First-principles data

methylated amorphous SiO2 (a model of SiOCH), with 2.8 Si-CH3 and 1.4 OH per nm², MoOF4 adsorbed, 1.45 nm² cell
functional: transition-state theory on HSE06-D3(BJ)//r2SCAN+rVV10
remark: not checked against measurements; one patch of a glass that a learned potential made; the slab may have a lower form
Arrhenius desorption activation energy of the intact molecule at 250 °C: 0.76 eV
decadic logarithm of the molecular desorption rate constant in s⁻¹ at 150 °C: 8.0
decadic logarithm of the molecular desorption rate constant in s⁻¹ at 250 °C: 9.8
decadic logarithm of the molecular desorption rate constant in s⁻¹ at 350 °C: 10.9
decadic logarithm of the molecular desorption rate constant in s⁻¹ at 450 °C: 11.7